First-principles data

Calculations on an oxygen interstitial (O_i) in indium arsenide (μi = μi(pure element) for every species) with r²SCAN+rVV10 with HSE06 band edges (remark: a lower state may be missing; not checked against measurements) yield a formation energy with Fermi level in mid gap of -0.79 eV and a most stable charge with Fermi level in mid gap of 0.00 e.

With DD-r²SCAN, we obtain for interstitial F next to interstitial F in InGaZnO4 (P2/m) (with its cations ordered, in its lowest form at each charge) (remark: not checked against measurements) a relaxation volume (charge 0) of 17.2 Å³, a slope of the formation energy with tensile biaxial strain in the (001) plane (charge 0) of -327 meV/% and a slope of the formation energy with tensile strain under uniaxial stress along [100] (charge 0) of -48 meV/%.

With binary-encounter-Bethe (BEB) theory on Hartree-Fock orbitals with an ωB97M-V threshold, we obtain for gaseous SiCl2(AsH3) (name: (arsine)dichlorosilicon) (remark: not checked against measurements) a total electron-impact ionization cross section at 10 eV of 0.358 Å², a total electron-impact ionization cross section at 12 eV of 0.965 Å², a total electron-impact ionization cross section at 15 eV of 2.81 Å², a total electron-impact ionization cross section at 20 eV of 6.54 Å², a total electron-impact ionization cross section at 30 eV of 11.2 Å² and a total electron-impact ionization cross section at 50 eV of 14.4 Å².

With scalar-relativistic MP2, we obtain for a neutral I atom interacting with a neutral Re atom in vacuum (lowest state found, E(AB) − E(A) − E(B)) (remark: not checked against measurements) an interaction energy (1.1 Å apart) of 208.8 eV.

With ωB97M-V//ωB97X-D3(BJ), we obtain for the gas-phase electron-impact dissociative ionization e + HfH3Cl → HfH3⁺ + Cl + 2e (remark: not checked against measurements) a thermochemical threshold energy at 0 K of 12.92 eV.

Calculations on the aqueous cleavage of the Si-N bond of SiF3-N(SiH3)2 (a cluster model of silicon nitride) by water (3 further explicit waters, in pure water, associative path) with ωB97M-V/C-PCM//B3LYP-D4 (remark: this method missed its lab check; no saddle was found, so a constrained structure stands in for it) yield a Gibbs energy of the first transition state relative to the separated reactants (Si-O forms and H transfer, 25 °C) of 34.6 kJ/mol.

Calculations on the gas-phase reaction CH3CH2OH + Si(O)(OSiH3)3 → CH2CH2OH + Si(OH)(OSiH3)3 (second reactant: a molecular model of a non-bridging oxygen, which is an Si-O radical; surface modeled: silica) with CCSD(T)//ωB97X-D3(BJ) (remark: not checked against measurements) yield a reaction enthalpy at 298 K of -90.1 kJ/mol.

Calculations on the third transition state in the aqueous cleavage of the Si-Si bond of Si(OSiH3)3-SiH3 (a cluster model of silicon under its native oxide) by water (3 further explicit waters, in pure water, associative path; at this point: Si-Si breaks and H transfer) with B3LYP-D4/C-PCM yield a Si-Si distance (bond to the leaving group) of 3.260 Å and a magnitude of the imaginary frequency of 108 cm-1.

With B2GP-PLYP-D3(BJ)//ωB97X-D3(BJ), we obtain for the gas-phase dissociative electron attachment e⁻ + HfCl2(NMe2)2 → HfCl2(NMe2) + NMe2⁻ (remark: not checked against measurements) a thermochemical threshold energy at 0 K of 3.79 eV.

Calculations on *Mo(C2H5)Cl3 → *Mo(C2H4)Cl3 + *H over Mo(110) with rev-vdW-DF2 (remark: this method puts whole depositions too far uphill; a bond is so stretched that an adsorbate may be little more than its pieces) yield a reaction energy (each species adsorbed separately) of -0.84 eV.

Calculations on O vacancy with added N near the amorphous SiO2/amorphous InGaZnO4 interface (model 2) (1.8 angstroms inside the SiO2 (amorphous) from interface 2) with TASK (remark: one site in one model; one charge is only metastable; the same calculation in HSE06 missed its lab check) yield a transition level above valence band of amorphous InGaZnO4 (+3/+2) of -0.27 eV.

Calculations on an In atom (with a share of the trapped electrons; neighbours O at 2.08, 2.17, 2.19 and 2.20 Å; nearest metal In at 2.92 Å; 2.45 Å from the defect) at an O vacancy holding one H (charge -1; as H on metal; the missing O was bonded to 4 In; nearest metals In at 2.2 Å, In at 2.4 Å, In at 2.5 Å, In at 2.6 Å and In at 2.6 Å) in amorphous In-Ga-Zn-O (In:Ga:Zn = 10:1:1) with HSE06 on r²SCAN geometries (remark: such values missed their lab check, which had only other elements; a learned potential made the glass; it may ionize in a larger cell; metals trap two of the electrons, and in HSE06 such forms are almost never as stable as charge +1) yield a quadrupole coupling C_Q of ¹¹⁵In of 209 MHz and a field-gradient asymmetry η of 0.45.